compound; case; method; remark; result
silicon; complex formed by substitutional Au and substitutional Ga (AuSi–GaSi), charge -1, spin 1/2, about Cs symmetry, nucleus: Si with 3 Si at 2.32 to 2.36 Å and 1 Au at 2.36 Å, 4.1 Å from the atom with the most spin; r2SCAN on HSE06 geometries; "rough, as it's sensitive to the k-mesh; the isotropic part lacks core polarization"; "Si-29 contact hyperfine constant 27.7 MHz; ²⁹Si anisotropic HFCC A_aniso (A∥ = A_iso + 2A_aniso) 1.91 MHz"
α-quartz SiO2(10-10) with 7.6 vicinal silanols per nm²; "etch step (*O)2Si(OH)2 + H2O(g) → (*O)Si(OH)3 + *OH (H2O breaking the Si-O back bond; once the site has reacted with 1 H2O), 1.31 nm² cell"; transition-state theory on r2SCAN+rVV10; "this method missed its lab check on barriers; a higher saddle may lie on the way"; "decadic logarithm of the barrier-crossing frequency per vacant site in s⁻¹ from the gas at 1 Torr and 25 °C -16.4; decadic logarithm of the barrier-crossing frequency per vacant site in s⁻¹ from the gas at 1 Torr and 250 °C -8.7; decadic logarithm of the barrier-crossing frequency per vacant site in s⁻¹ from the gas at 1 Torr and 600 °C -4.5; log base 10 of the per-second reaction rate constant of the adsorbed species at 25 °C -15.9; log base 10 of the per-second reaction rate constant of the adsorbed species at 250 °C -3.8; log base 10 of the per-second reaction rate constant of the adsorbed species at 600 °C 2.5"
Ca and Ti co-doped wurtzite GaN (8.33% and 8.33% of cation sites, respectively); (0001) film, biaxial strain ε = 0%, one quasi-random cation arrangement in a Ga40Ca4Ti4N48 cell; HSE06 on r2SCAN+rVV10 geometries; this method missed its lab check; calculated VBM–CBM gap (counting any defect levels) 3.0 eV
amorphous multicomponent oxide with In, Ga and Zn cations in a mole ratio of 10:1:1; "O atom (bonded to 4 In; 3.35 Å from the defect) at an O vacancy holding one H (charge +1; as H on metal; the missing O was bonded to 3 In and 1 Ga; nearest metals Ga at 1.9 Å, In at 2.3 Å, In at 2.5 Å, In at 2.8 Å and In at 3.5 Å)"; LAK on r2SCAN geometries; "such values missed their lab check; a learned potential made the glass; the sign means little, as η is near 1"; electric quadrupole coupling constant C_Q of the O-17 nucleus -2.37 MHz